Computed values

According to r2SCAN+rVV10, Sc2TaVO8 (I-4) (+1.5% biaxial strain in the (001) plane) has a hole mass (harmonic mean over directions) of 2.140 m_e, an energy relative to the unstrained cell of 6.024 meV/atom and a mean in-plane stress, positive in tension of 5.889 GPa.
At the PW91 level, HfSnSe4 (P-4m2) shows a volume of 25.7 Å³/atom.